- CO adsorption complex on clean W(110), adsorbed without dissociation, 0.88/nm²: r²SCAN+rVV10 shortest bond from adsorbate C to surface W 1.99 Å, shortest bond from adsorbate O to surface W 2.20 Å, largest change in carbon-oxygen bond length on adsorption 0.132 Å